GLLB-SC gives HgCa2Br6 (C2/m, No. 12) an effective mass of electrons of 0.49 m_0.

DFT-r2SCAN gives ordered Li3Ta0.5Nb0.5O4 (Pm, No. 6) an effective mass of electrons of 5.33 m_0.

r²SCAN+D3(BJ)-ATM gives Y3Sc2InN6 (Cmmm) an effective mass of electrons of 0.30 m_0.

BEEF-vdW gives NiSe5SF2 (P1, No. 1) an effective mass of electrons of 1.07 m_0.

SOGGA gives ZnN6 (C2) (remark: doubtful) an effective mass of electrons of 1.33 m_0.

WC gives AlB2PAs2 (Imm2, No. 44) an effective mass of electrons of 0.35 m_0.

PBEsol+D3(BJ) gives BaTeI (Immm, No. 71) an effective mass of electrons of 0.40 m_0.

HSEsol predicts that BeRbF3 (P2_12_12_1, No. 19) has an effective mass of electrons of 0.58 m_0.

HISS gives RbSnTe2S (P-1) an effective mass of electrons of 0.48 m_0.

DFT-PBEsol gives Zn2HgCdMg2Te6 (C2, No. 5) an effective mass of electrons of 0.09 m_0.

r²SCAN+D3(BJ) predicts that a sheet of Ta2Cr2O11 (R-3m) (1 layer) (remark: doubtful) has an effective mass of electrons of 0.81 m_0.

DFT-r2SCAN gives PbInTlHgBr4 (Cm, No. 8) an effective mass of electrons of 0.36 m_0.

DFT-HSE06 gives KCuSiC (P4mm) an effective mass of electrons of 0.43 m_0.

DFT-r2SCAN predicts that ordered MgS0.8Te0.2 (I4/m, No. 87) (remark: doubtful) has an effective mass of electrons of 0.33 m_0.

DFT (LDA) gives ZrRb2Br3Cl3 (Fmm2, No. 42) (remark: doubtful) an effective mass of electrons of 1.02 m_0.

OFR2 gives Sb6SSe3Te5 (Cm, No. 8) (remark: doubtful: the gap is so narrow that the bands may be inverted) an effective mass of electrons of 0.18 m_0.

r²SCAN+D3(BJ) gives YSI (Pmmn, No. 59) (remark: doubtful) an effective mass of electrons of 0.73 m_0.

MVS gives ordered SrYCuSe0.5S0.5Te2 (Amm2, No. 38) an effective mass of electrons of 0.47 m_0.

mBEEF predicts that Cs2PbCl2At2 (I4/mmm) has an effective mass of electrons of 0.37 m_0.

r²SCAN+rVV10 gives BiIn3Sb2S6 (Cm, No. 8) (remark: doubtful) an effective mass of electrons of 0.34 m_0.

DFT-r2SCAN predicts that BeHg4Te5 (I-4) (remark: doubtful: the gap is so narrow that the bands may be inverted) has an effective mass of electrons of 0.02 m_0.

rSCAN gives MgCa4Te5 (R-3m, No. 166) an effective mass of electrons of 0.39 m_0.

DFT-HSE06 predicts that SnAl2Te (I-42d, No. 122) (remark: doubtful) has an effective mass of electrons of 0.18 m_0.

DFT-HSE06 gives Ba2NaO6At (Fm-3m, No. 225) an effective mass of electrons of 0.47 m_0.

DFT-HSE06 gives K2BaCd2Te4 (C2/m) an effective mass of electrons of 0.22 m_0.

r²SCAN+D3(BJ) gives Ga3AlBAs5 (Imm2) an effective mass of electrons of 0.17 m_0.

DFT-PBEsol gives CuLaSrTe3 (P2_1/m, No. 11) an effective mass of electrons of 0.51 m_0.

DFT-r2SCAN gives B3 BeSe an effective mass of electrons of 0.35 m_0.

mTASK gives Cd4BeS5 (I-4, No. 82) an effective mass of electrons of 0.25 m_0.

HISS+SOC predicts that W4MoS6Te4 (Cm) has an effective mass of electrons of 0.63 m_0.

optB86b-vdW gives YMoN3 (P21/m) an effective mass of electrons of 0.86 m_0.

DFT-PBEsol gives AgGaS2 (Pna21) an effective mass of electrons of 0.14 m_0.